Mn at the symmetric [1-210] tilt grain boundary with (10-13) boundary plane in hcp Ru, one solute atom per 0.67 nm² | DFT-r2SCAN (remark: this method missed its lab check) | solute segregation energy to the lowest-energy site from a substitutional site in bulk Ru (negative if bound) -0.32 eV